{"compound": "low-density a-InGaZnO₄ (ρ = 4.75 g/cm³)", "system": "O atom (bonded to 2 In and 2 Zn; 3.45 Å from the defect) at an O vacancy (charge 0; the missing O was bonded to 1 In, 1 Ga and 1 Zn; nearest metals In at 1.6 Å, Ga at 1.7 Å, Zn at 1.8 Å, In at 3.7 Å and Zn at 4.0 Å)", "method": "r²SCAN", "remark": "not checked against measurements; a learned potential made the glass; with the core hole its sign may differ", "initial-state O 1s binding-energy shift (relative to its element's mean in the defect-free film) [eV]": 0.25, "initial-state O 1s binding-energy shift (relative to the same atom without the defect) [eV]": -0.03}
{"compound": "amorphous In-Ga-Zn-O (In:Ga:Zn = 4:2:3)", "system": "Zn atom (bonded to 3 O; to 4 O without the defect; 1.92 Å from the defect) at an O vacancy (charge 0; the missing O was bonded to 1 In, 1 Ga and 2 Zn; nearest metals Ga at 1.7 Å, Zn at 1.9 Å, Zn at 2.0 Å, In at 2.9 Å and Ga at 3.2 Å)", "method": "r²SCAN", "remark": "not checked against measurements; a learned potential made the glass; with the core hole its sign may differ", "initial-state Zn 1s binding-energy shift (relative to its element's mean in the defect-free film) [eV]": 0.83, "initial-state Zn 1s binding-energy shift (relative to the same atom without the defect) [eV]": 0.75}
{"compound": "amorphous In-Ga-Zn-O (In:Ga:Zn = 4:1:1)", "system": "O atom (neighbours Ga at 1.82 Å (which has 4 O), Zn at 1.85 Å (4 O), In at 2.22 Å (4 O); 3.37 Å from the defect) at an O vacancy (charge 0; the missing O was bonded to 3 In and 1 Ga; nearest metals Ga at 1.5 Å, In at 1.8 Å, In at 2.3 Å, In at 2.8 Å and In at 3.8 Å), convolved with a 1 eV broadening function, energies calibrated on the observed peak of ZnO", "method": "LAK with a full core hole on r²SCAN geometries", "remark": "such values missed their lab check; a learned potential made the glass", "onset of the O K-edge absorption (where the cross-section reaches 0.25 Mb) [eV]": 531.77, "centroid of the O K-edge absorption (over 528 to 548 eV) [eV]": 538.78, "peak energy of the O K-edge absorption (1st of 5 peaks) [eV]": 533.0, "peak energy of the O K-edge absorption (2nd of 5 peaks) [eV]": 534.9, "peak energy of the O K-edge absorption (3rd of 5 peaks) [eV]": 536.6, "peak energy of the O K-edge absorption (4th of 5 peaks) [eV]": 538.8}
{"compound": "amorphous In-Ga-Zn-O (In:Ga:Zn = 1:1:2)", "system": "O vacancy holding one H (charge 0; as H on metal; the missing O was bonded to 1 Ga and 2 Zn; nearest metals Ga at 1.8 Å, Zn at 2.1 Å, Zn at 2.7 Å, Zn at 2.8 Å and Zn at 3.7 Å)", "method": "HSE06", "remark": "not checked against measurements; a learned potential made the glass; it may ionize in a larger cell", "energy relative to the mean of the two neighbouring charge states (positive if this form is never stable) [eV]": 0.61}
{"compound": "HfCl₃ + rearranged OAc⁺ + 2e⁻ channel in the electron ionization of gas-phase HfCl₃(OAc)", "method": "r²SCAN-D4//ωB97X-D3(BJ)", "remark": "not checked against measurements", "thermochemical threshold energy at 0 K [eV]": 13.36}
{"compound": "amorphous In-Ga-Zn-O (In:Ga:Zn = 1:2:1)", "system": "O atom (neighbours Ga at 1.83 Å (which has 3 O), Ga at 1.87 Å (4 O), Zn at 2.02 Å (4 O); 3.07 Å from the defect) at an O vacancy (charge +1; the missing O was bonded to 3 Ga; nearest metals Ga at 1.7 Å, Ga at 1.9 Å, Ga at 2.6 Å, Ga at 3.4 Å and Zn at 3.4 Å)", "method": "HSE06 on r²SCAN geometries", "remark": "a learned potential made the glass; this form is never the stable one in HSE06", "net s spin on the atom (in its PAW sphere) [electrons]": 0.004, "net p spin on the atom (in its PAW sphere) [electrons]": 0.068}
{"compound": "Al₃Pt₂", "space_group": "P3̄m1, no. 164", "method": "r²SCAN + Boltzmann transport with electron-phonon scattering", "remark": "this method missed its lab check on Hall coefficients for a constant mean free path", "ordinary weak-field Hall coefficient at 295 K (negative if electron-like) (field along a) [×10⁻¹⁰ m³/C]": 4.94, "ordinary weak-field Hall coefficient at 295 K (negative if electron-like) (field along c) [×10⁻¹⁰ m³/C]": 5.09, "ordinary weak-field Hall coefficient at 295 K (negative if electron-like) (averaged over directions) [×10⁻¹⁰ m³/C]": 4.99, "phonon-limited Hall mobility at 295 K (from the means over directions) [cm²/(V s)]": 84}
{"compound": "OH-terminated Si(111) (one OH per surface Si atom)", "system": "Cl atom (in ClMoO2; bonded to Mo) of the adsorbed product of the step O-H* + MoO2Cl2 → O-MoO2Cl* + HCl, adsorption density 0.87 nm⁻²", "method": "HSE06 ΔSCF on r²SCAN+rVV10 geometries", "remark": "not checked against measurements; an idealized termination; the product may have lower forms; less sure, as electrons probably drifted into a level that the hole pulls down", "core-level Cl 2p3/2 binding-energy shift (relative to Cl bonded to Mo in gaseous MoO2Cl2) [eV]": -2.30}
{"compound": "SiOC(CH₃)(CHC(CH₃)(O))* → acac* + Si* on the Mo(110) surface", "system": "acac: acetylacetonate", "method": "rev-vdW-DF2", "remark": "this method missed its lab check; the saddle has no imaginary mode on a rigid slab; the top lies below the separated reactants or products", "activation barrier from the adsorbed reactant [eV]": -0.07}
{"compound": "an isolated pair of neutral Zr and La atoms", "system": "lowest electronic state found, head-on collision, by centre-of-mass energy", "method": "scalar-relativistic ωB97M-V", "remark": "not checked against measurements", "distance of closest approach (at 1 eV) [Å]": 1.966, "distance of closest approach (at 3 eV) [Å]": 1.888, "distance of closest approach (at 10 eV) [Å]": 1.728, "distance of closest approach (at 30 eV) [Å]": 1.516, "distance of closest approach (at 100 eV) [Å]": 1.238, "distance of closest approach (at 300 eV) [Å]": 0.969}
{"compound": "dissociation of adsorbed CH₃CHCH into adsorbed CH₃CCH and H on Co(0001)", "method": "rev-vdW-DF2", "remark": "this method missed its lab check", "activation barrier from the adsorbed reactant [eV]": 0.19}
{"compound": "freestanding Hf₀.₅Zr₀.₅O₂ membrane with (100) faces and 6 cation layers, derived from the polar oIII polymorph (Pca2_1)", "system": "polar axis c, Hf and Zr in alternate planes, 1×2 cell, bare, doped with 2 La for Hf and 1 O vacancy per 51 Å² cell, dopants in the outermost cation layer at the face with the lower vacuum level before doping", "method": "one-shot HSE06 on r²SCAN+rVV10 orbitals and geometries", "remark": "not checked against measurements; the doped film is only metastable; the k-mesh can miss a band edge", "ionisation energy (face with the higher vacuum level before doping) [eV]": 8.36, "ionisation energy (face with the lower vacuum level before doping) [eV]": 6.26, "electron affinity (face with the higher vacuum level before doping) [eV]": 3.71, "electron affinity (face with the lower vacuum level before doping) [eV]": 1.61, "calculated band gap (counting any surface states) [eV]": 4.64}
{"compound": "La-doped wurtzite Al₀.₇₅Sc₀.₂₅N with La on 4.17% of cation sites", "system": "unstressed, one Al₃₄Sc₁₂La₂N₄₈ SQS, uniform polarity inversion across the flat-layer hexagonal state", "method": "r²SCAN+rVV10", "remark": "not checked against measurements", "switching barrier [meV per formula unit]": 176.4, "energy of the reversed state relative to the start, with the dopants left in place [meV per formula unit]": 12.2, "spontaneous polarization (half the charge switched along c) [μC/cm²]": 115.0}
{"compound": "InBr₃ adsorbed on the α-cristobalite SiO₂ (101) surface (4.9 single silanols nm⁻²)", "system": "intact molecule, surface coverage 0.61 nm^-2", "method": "RPBE-D3//r²SCAN+rVV10", "remark": "the same calculation in r2SCAN+rVV10 missed its lab check; counts from the monomer, though the vapour can be largely dimers", "adsorption energy (negative if bound) [eV]": -0.95}
{"compound": "Ni on the Al site at the Σ5 (210)[001] symmetric tilt grain boundary of L1_2 Al₃Sc", "system": "solute coverage of 2.68 nm⁻²", "method": "PBEsol + Landauer transport", "remark": "the same calculation in r2SCAN missed its lab check on pure metals' clean boundaries; may not be converged", "specific resistance added to the clean boundary's [fΩ m²]": 0.88, "specific resistance [fΩ m²]": 2.36, "mean electron reflection probability [%]": 57.7, "Landauer conductance per area [×10¹⁵ S/m²]": 0.2447}
{"compound": "InCl₃ on hydroxylated anatase TiO₂(001) with 4.7 terminal OH per nm²", "system": "intact molecule, surface coverage 0.78 nm^-2", "method": "HSE06-D3//r²SCAN+rVV10", "remark": "not checked against measurements; the real surface's reconstruction is left out; counts from the monomer, though the vapour can be largely dimers", "adsorption energy (negative if bound) [eV]": -1.89}
{"compound": "W5Si3", "space_group": "I4/mcm", "system": "r2SCAN structure", "method": "r²SCAN + Boltzmann transport with a constant mean free path", "remark": "not checked against measurements", "transverse orbital magnetoresistance Δρ/ρ (averaged over three axes, with field times mean free path at 100 T nm) [%]": 2.1, "transverse orbital magnetoresistance Δρ/ρ (averaged over three axes, with field times mean free path at 1000 T nm) [%]": 53, "longitudinal orbital magnetoresistance Δρ/ρ (averaged over three axes, with field times mean free path at 100 T nm) [%]": 0.73, "longitudinal orbital magnetoresistance Δρ/ρ (averaged over three axes, with field times mean free path at 1000 T nm) [%]": 12}
{"compound": "4H-SiC (0001) surface with the remaining sites H-covered", "system": "reaction NH3(g) → NH2* + H* (dissociative adsorption) at two neighbouring top atoms (bare Si and bare Si), periodic surface cell, 0.98 nm²", "method": "r²SCAN+rVV10", "Bader charge of the reacting N atom at the transition state [e]": -1.40, "Bader charge of the reacting H atom at the transition state [e]": 0.27}
{"compound": "reaction Ru(chd)(CO)* → Ru(chd)* + CO* on Ru/Si-terminated CsCl-type RuSi(110)", "system": "chd: 1,3-cyclohexadiene", "method": "rev-vdW-DF2", "remark": "this method puts whole depositions too far uphill", "reaction energy (each species adsorbed separately) [eV]": 0.18}
{"compound": "CaLi₂", "space_group": "Fd3̄m, no. 227", "system": "cell and coordinates from the r²SCAN meta-GGA", "method": "r²SCAN + Boltzmann transport with a constant mean free path", "remark": "this method missed its lab check", "ordinary weak-field Hall coefficient at 295 K (negative if electron-like) [×10⁻¹⁰ m³/C]": -1.39}
{"compound": "monoclinic HfO2", "space_group": "P21/c", "system": "As on O's site, on the O site with 4 Hf neighbours at a mean 2.20 Å, net spin 0 μB at charge +3 and 1 μB at charge +2, in a metastable form at charge +2", "method": "r²SCAN", "remark": "it has rearranged away from the named sites; one charge is never the lowest (negative U); this method missed its lab check", "transition level above valence band (+3/+2) [eV]": 2.93, "transition level below conduction band (+3/+2) [eV]": 1.66}
{"compound": "gaseous WO2F⁻", "system": "singlet, anion of: fluorodioxotungsten", "method": "ωB97X-D3(BJ)", "zero-point energy [eV]": 0.198}
{"compound": "gallium phosphide", "system": "V_Ga defect, charge -1, spin 1, about C3v symmetry, nucleus: P with 3 Ga at 2.34 to 2.36 Å, with the most spin, mean of 3 alike", "method": "DD-PBE0 on HSE06 geometries", "net spin on the atom (in its Voronoi cell) [electrons]": 0.417}
{"compound": "dissociation of CoF⁺ in vacuum into a neutral cobalt atom and a singly charged fluorine cation", "method": "ωB97M-V//ωB97X-D3(BJ)", "remark": "not checked against measurements", "dissociation energy at 0 K [eV]": 13.59}